DFT results

LiY4N4 in I4/mmm, no. 139 was studied in r²SCAN, where its E_f equals -1.66 eV/atom. Within r²SCAN+rVV10, BaSrErSbO6 in Cm, no. 8 is found to have an E_f of -3.03 eV/atom. KInThCl6 in P-6, no. 174 was studied in r²SCAN+rVV10, where its E_f equals -2.19 eV/atom. Within r²SCAN+rVV10, MnRhBi3 in Cmmm, no. 65 is found to have an E_f of -0.16 eV/atom.